{"compound": "zircon-type lutetium orthovanadate", "system": "H_i", "method": "r2SCAN with HSE06 band edges", "zero phonon line (hole capture at charge 0) [eV]": 3.53, "relaxation energy (hole capture at charge 0) [eV]": 1.06, "mean phonon energy (hole capture at charge 0) [meV]": 81, "lower bound on the Huang Rhys factor (hole capture at charge 0)": 13.2, "classical barrier to nonradiative capture (hole capture at charge 0) [eV]": 1.42, "emission peak if radiative (hole capture at charge 0) [eV]": 2.46}
{"compound": "LiNbO3-type ZnSnO3", "space_group": "R3c", "system": "Sn vacancy", "method": "r2SCAN with HSE06 band edges", "zero phonon line (hole capture at charge 0) [eV]": 1.63, "relaxation energy (hole capture at charge 0) [eV]": 0.67, "emission peak if radiative (hole capture at charge 0) [eV]": 0.96, "emission width at 300 K (hole capture at charge 0) [eV]": 0.46}
{"compound": "ordered W0.5Mo0.5S2", "space_group": "P-6m2, No. 187", "system": "S_Mo", "method": "r2SCAN+rVV10 with HSE06 band edges", "remark": "further charges may be stable", "zero phonon line (hole capture at charge -1) [eV]": 0.74, "relaxation energy (hole capture at charge -1) [eV]": 0.03, "emission peak if radiative (hole capture at charge -1) [eV]": 0.71, "emission width at 300 K (hole capture at charge -1) [eV]": 0.09}
{"compound": "chalcopyrite zinc tin phosphide", "space_group": "I-42d, No. 122", "system": "P_Zn", "method": "r2SCAN with HSE06 band edges", "zero phonon line (hole capture at charge 0) [eV]": 1.00, "relaxation energy (hole capture at charge 0) [eV]": 0.24, "mean phonon energy (hole capture at charge 0) [meV]": 24, "classical barrier to nonradiative capture (hole capture at charge 0) [eV]": 0.59, "emission peak if radiative (hole capture at charge 0) [eV]": 0.76, "emission width at 300 K (hole capture at charge 0) [eV]": 0.27}